Simulation summary

| Crystal | Symmetry | Method | Electronic permittivity in HSE06 |
|---|---|---|---|
| Ba3SrTa2O9 | P-3m1 | HSE06, on the structure from r2SCAN | 3.90 |
| Be3NbN3 | P-6m2 | HSE06, on the structure from r2SCAN | 8.81 |
| CuBS2 | I-42d | HSE06, on the structure from r2SCANh | 6.87 |